With r2SCAN + Landauer transport, we obtain for the Σ31 (651)[-111] symmetric tilt grain boundary in bcc Nb (remark: this method missed its lab check; may depend on the cell's size) a specific resistance of 0.482 fΩ m², a mean electron reflection probability of 47.4 % and a Landauer conductance per area of 0.9836 ×10¹⁵ S/m².
Calculations on the asymmetric (5 -1 2)/(2 -1 -1) interface between FeB-type TiSi grains misoriented by 56° with PBEsol + Landauer transport (remark: the same calculation in r2SCAN missed its lab check on pure metals' clean boundaries; a lower structure may exist) yield a specific resistance of 5.67 fΩ m², a mean electron reflection probability of 58.7 % and a Landauer conductance per area of 0.1036 ×10¹⁵ S/m².
With PBEsol with spin–orbit coupling + Landauer transport, we obtain for the bcc Mo(110) / bcc W(110) junction (listed from the bottom up, strained by up to 0.3%, close-packed rows parallel) (remark: the same calculation in r2SCAN missed its lab check; an idealized interface) a specific resistance of 0.365 fΩ m², a mean electron reflection probability (incident from the lower Mo) of 42.2 %, a mean electron reflection probability (incident from the upper W) of 8.06 % and a Landauer conductance per area of 0.6889 ×10¹⁵ S/m².
With PBEsol + Landauer transport, we obtain for the asymmetric (-1 0 -2)/(-3 0 -1) interface between two C54 TiSi2 grains misoriented by 38° (with a the shortest axis and c the longest) (remark: the same calculation in r2SCAN missed its lab check on pure metals' clean boundaries; a form of nearly equal energy has another resistance) a specific resistance of 2.13 fΩ m², a mean electron reflection probability (incident from the (-1 0 -2) grain) of 55.4 %, a mean electron reflection probability (incident from the (-3 0 -1) grain) of 59.2 % and a Landauer conductance per area of 0.2687 ×10¹⁵ S/m².
With PBEsol with spin–orbit coupling + Landauer transport, we obtain for the Cu(001) / Ir(001) heterojunction, both fcc (listed from the bottom up, matched at 10:9 surface cells, strained by up to 1%, each crystal's close-packed rows turned from the last one's by 18°) (remark: the same calculation in r2SCAN missed its lab check; an idealized interface) a specific resistance of 0.880 fΩ m², a mean electron reflection probability (incident from the lower Cu) of 42.9 %, a mean electron reflection probability (incident from the upper Ir) of 67.7 % and a Landauer conductance per area of 0.6288 ×10¹⁵ S/m².
Calculations on the Σ29 (423)[11-2] symmetric tilt grain boundary in fluorite CoSi2 with PBEsol + Landauer transport (remark: the same calculation in r2SCAN missed its lab check on pure metals' clean boundaries) yield a specific resistance of 1.74 fΩ m², a mean electron reflection probability of 58.8 % and a Landauer conductance per area of 0.3384 ×10¹⁵ S/m².
With LAK + Landauer transport, we obtain for the Σ11 (441)/(-2-25)[1-10] asymmetric tilt grain boundary in bcc W (remark: the same calculation in r2SCAN missed its lab check) a specific resistance of 2.20 fΩ m², a mean electron reflection probability (incident from the (441) grain) of 60.5 %, a mean electron reflection probability (incident from the (-2-25) grain) of 62.3 % and a Landauer conductance per area of 0.2793 ×10¹⁵ S/m².
With PBEsol + Landauer transport, we obtain for the (41-51) twin boundary in WC-type MoP (remark: the same calculation in r2SCAN missed its lab check on pure metals' clean boundaries) a specific resistance of 3.26 fΩ m², a mean electron reflection probability of 67.1 % and a Landauer conductance per area of 0.2061 ×10¹⁵ S/m².
With LAK + Landauer transport, we obtain for the Σ9 (771)/(-5-57)[1-10] asymmetric tilt grain boundary in rock-salt TiN (remark: the same calculation in r2SCAN missed its lab check on pure metals' clean boundaries; a lower structure may exist) a specific resistance of 1.41 fΩ m², a mean electron reflection probability (incident from the (771) grain) of 63.9 %, a mean electron reflection probability (incident from the (-5-57) grain) of 65.2 % and a Landauer conductance per area of 0.4573 ×10¹⁵ S/m².
Calculations on the Σ25 (534)[11-2] symmetric tilt grain boundary in bcc Ta with LAK + Landauer transport (remark: the same calculation in r2SCAN missed its lab check) yield a specific resistance of 0.654 fΩ m², a mean electron reflection probability of 51.7 % and a Landauer conductance per area of 0.7899 ×10¹⁵ S/m².
With LAK + Landauer transport, we obtain for the hcp Ru(0001) / D022 Al3Hf(112) junction (listed from the bottom up, matched at 14:3 surface cells, strained by up to 2.9%, each crystal's close-packed rows turned from the last one's by 25°) (remark: the same calculation in r2SCAN missed its lab check on sharp joins of pure metals; an idealized interface) a specific resistance of 2.36 fΩ m², a mean electron reflection probability (incident from the lower Ru) of 84.1 %, a mean electron reflection probability (incident from the upper Al3Hf) of 43.1 % and a Landauer conductance per area of 0.2693 ×10¹⁵ S/m².
Calculations on the Σ33 (225)[1-10] symmetric tilt grain boundary in fcc Rh with r2SCAN + Landauer transport (remark: this method missed its lab check; a lower structure may exist) yield a specific resistance of 0.390 fΩ m², a mean electron reflection probability of 47.8 % and a Landauer conductance per area of 1.225 ×10¹⁵ S/m².
Calculations on the bcc W(110) / 4 atomic planes of rock-salt TiN(001) / bcc W(110) junction (listed from the bottom up, matched at 15:12:15 surface cells, strained by up to 2.2%, each crystal's close-packed rows turned from the last one's by 8° then 8°) with r2SCAN + Landauer transport (remark: this method missed its lab check on sharp joins of pure metals; an idealized interface) yield a specific resistance of 2.67 fΩ m², a mean electron reflection probability of 68.0 % and a Landauer conductance per area of 0.2552 ×10¹⁵ S/m².
Calculations on the Σ49 (853)[-111] symmetric tilt grain boundary in bcc Mo with LAK + Landauer transport (remark: the same calculation in r2SCAN missed its lab check) yield a specific resistance of 0.868 fΩ m², a mean electron reflection probability of 49.9 % and a Landauer conductance per area of 0.5745 ×10¹⁵ S/m².
Calculations on the asymmetric 52.2° grain boundary (3 -4 0)/(2 -11 10) (Σ75) in L12 Al3Sc with LAK + Landauer transport (remark: the same calculation in r2SCAN missed its lab check on pure metals' clean boundaries) yield a specific resistance of 1.98 fΩ m², a mean electron reflection probability (incident from the (3 -4 0) grain) of 53.1 %, a mean electron reflection probability (incident from the (2 -11 10) grain) of 53.0 % and a Landauer conductance per area of 0.2683 ×10¹⁵ S/m².
Calculations on the (0001) hcp Ru/(110) bcc Mo heterojunction (the lowest in energy of 3 small samples, listed from the bottom up, matched at 15:14 surface cells, strained by up to 1.4%, each crystal's close-packed rows turned from the last one's by 11°, with about 25% of the atoms exchanged at random between the two interfacial planes) with PBEsol + Landauer transport (remark: the same calculation in r2SCAN missed its lab check on sharp joins of pure metals; the mixing is imposed, and needn't be stable) yield a specific resistance of 0.766 fΩ m², a mean electron reflection probability (incident from the lower Ru) of 59.1 %, a mean electron reflection probability (incident from the upper Mo) of 44.6 % and a Landauer conductance per area of 0.6768 ×10¹⁵ S/m².